Simulation summary

formula; system; functional; remark; relaxed depth of the Cl that stays (below the host's highest atom, negative above it) [Å]; number of the slab's bonds left broken (between the atoms that remain, after relaxing); number of new bonds in the slab (between the atoms that remain, after relaxing)
Si(100)-(2×1) surface with all dimers doubly occupied by F (one per dimer atom); one impact of a neutral 5 eV Cl atom, incident along the normal, on a line that passes 1.31 Å from Si 2.5 Å below the top and 0.63 Å from Si 3.9 Å below the top, slab at 0 K; r2SCAN molecular dynamics; "not checked against measurements; one trajectory, not a mean"; -1.7; 1; 1